First-principles data

At the PBEsol level, Cu substituting for Ag in SrMg9Ag2 (P6/mmm) (1 in 12) shows a D(E) averaged from about 0.4 eV below to about 0.4 eV above E_F of 0.419 states/eV per atom. At the HSE06 level, an Al_B center in tetragonal LaCoBN (P4/nmm) (1 in 8) shows a D(E) averaged from about 0.4 eV below to about 0.4 eV above E_F of 0.113 states/eV per atom. According to PBEsol, a Ta_W center (next to 9 Al and 3 Cu) in trigonal W₂AgCuAl₈ (P312) (1 in 6) has a D(E) averaged from about 0.4 eV below to about 0.4 eV above E_F of 0.514 states/eV per atom. At the mBEEF level, a Pt_Al center (next to 6 Al and 8 Ru) in tetragonal Ru₂Al₃ (I4/mmm) (6.67% Pt) shows a D(E) averaged from about 0.4 eV below to about 0.4 eV above E_F of 0.229 states/eV per atom. At the LDA level, trigonal TaSn₃S₂Se₆ (P3m1) shows a D(E) averaged from about 0.4 eV below to about 0.4 eV above E_F of 0.232 states/eV per atom. At the HSE06 level, a neutral Zn_Sb center (4-fold site) in trigonal Ca₃Cu₂Zn₂Sb₄ (P3̄m1) (44-atom cell) shows a D(E) averaged from about 0.4 eV below to about 0.4 eV above E_F of 0.141 states/eV per atom. At the optB88-vdW level, a neutral V_Br center (site 1 of 4) in orthorhombic TcBr₃ (Pmmn) (32-atom cell) shows a D(E) averaged from about 0.4 eV below to about 0.4 eV above E_F of 0.982 states/eV per atom. According to PBEsol, Ge substituting for Al (14-fold site) in V2Al3 (C2/m) (11.1% Ge) (remark: doubtful: the average over energy may be far from the value at the Fermi level itself, and can even change the other way) has a D(E) averaged from about 0.4 eV below to about 0.4 eV above E_F of 0.499 states/eV per atom. According to HSE12s, a P_As center (site 2 of 2) in hexagonal Cs₂Mo₃As₃ (P6̄m2) (1 in 12) has a D(E) averaged from about 0.4 eV below to about 0.4 eV above E_F of 0.341 states/eV per atom. According to PBEsol, Ti substituting for Sc (8-fold site) in Sc5Si3 (P63/mcm) (1 in 30) has a D(E) averaged from about 0.4 eV below to about 0.4 eV above E_F of 0.725 states/eV per atom. According to r2SCAN, a neutral V_Al center in hexagonal Ti₄AlGeC₂ (P6̄m2) (32-atom cell) has a D(E) averaged from about 0.4 eV below to about 0.4 eV above E_F of 0.490 states/eV per atom. At the AM05 level, a Sc_Ta center (site 1 of 2) in trigonal Ta₂TiSiC₄ (P3m1) (1 in 8) shows a D(E) averaged from about 0.4 eV below to about 0.4 eV above E_F of 0.305 states/eV per atom.